Calculated properties

| compound | symmetry | system | theory | remark | calculated VBM–CBM gap [eV] |
|---|---|---|---|---|---|
| Ir4P5N3 | P1 | - | CAM-B3LYP | - | 3.61 |
| calcium zirconate | - | slab model of the (010) surface, with a thickness of about 10 Å, orientation given in the ordered crystal's own axes | DFT-HSE06 | - | 2.75 |
| (100) MgPt2Al surface | I4/mmm | 10.2 Å thick film | DFT (LDA) | - | 0.00 |
| Cd6S2SeTe3 | Cm | - | DFT-HSE06 | - | 1.25 |
| (100) TiMo6 surface | Fmmm | 7.8 Å thick film | DFT-HSE06 | - | 0.00 |
| CsPdTe | C2/m | - | DFT-PBEsol | - | 0.00 |
| (110) Sc3Ag2Ga4 surface | C2/m | 11.8 Å thick film | DFT-HSE06 | - | 0.00 |
| (0001) VMo4 surface | R-3m | 13.4 Å thick film | DFT-HSE06 | - | 0.00 |
| K2Pd2CoS4 | Fmmm | (110) surface, 5.3 Å film | DFT-r2SCAN | - | 0.42 |
| SbSeCl | P3m1 | - | DFT-r2SCAN | - | 1.14 |
| (001) PdNi2Sn4 surface | C2/m | 5.1 Å thick film | SG4 | - | 0.00 |
| RuNi2Cu | R3m | - | DFT-HSE06 | - | 0.00 |
| LaNi3PtGa6 | Amm2 | - | DFT-PBEsol | - | 0.00 |
| ordered Mg0.5Zn0.5Sn2O3 | Cm | - | HSE06+D3 | - | 1.27 |
| SrPtAl2 | R-3m | - | DFT-PBEsol | - | 0.00 |
| Ru3Pt2Ni | P3m1 | - | HISS | - | 0.00 |
| (110) protactinium tetrachloride surface | I4_1/amd | 8.8 Å thick film | DFT-r2SCAN | doubtful: so small a gap may close between the k-points | 0.04 |
| InTeS | P21/c | (001) surface, 13.2 Å film | MS-B86bl | - | 0.61 |
| TaAlCu4 | F-43m | - | vdW-DF3-opt1 | - | 0.00 |
| RbUAuSe3 | Cmcm | - | r2SCAN+SOC | doubtful: the run may have ended in a false, metastable or unconverged electronic or spin state | 0.00 |
| FeB2 | - | (10-10) film, about 10 Å thick, with Mn for the outermost Fe | r2SCAN+SOC | - | 0.00 |
| (100) Ca3Ag2F8 surface | P2/m | 13.3 Å thick film | DFT-HSE06 | - | 3.76 |
| BaCa4Te5 | C2/m | (110) surface, 8.6 Å film | DFT-HSE06 | - | 2.44 |
| (10-10) MoPd2Au2 surface | P-3m1 | 4.8 Å thick film | HSE12s | - | 0.00 |
| Sc4Mo4B3C3 | P-1 | - | DFT-r2SCAN | - | 0.00 |
| (101) Zr5Ti4Ir4 surface | I4/m | 4.0 Å thick film | DFT-PBEsol | - | 0.00 |
| (110) LaCN2F surface | P2_1/m | 6.3 Å thick film | DFT-r2SCAN | doubtful: the cells may differ in a second way, such as a distortion that only some of them made, so their differences needn't come from the stated change | 3.83 |
| WReSe4 | Pmmn | - | rVV10 | - | 0.00 |
| copper indium sulfide | - | slab model of the (010) surface, ca. 8 Å thick, in the ordered crystal's own setting, outermost S sites occupied by Te | BLYP | - | 0.96 |
| LaAgZn2 | Fm-3m | - | TM | - | 0.00 |
| MgCuAs | P6_3mc | - | HSEsol | - | 0.37 |
| Na3Li3ZnNi2O6 | P31m | - | DFT (LDA) | - | 0.00 |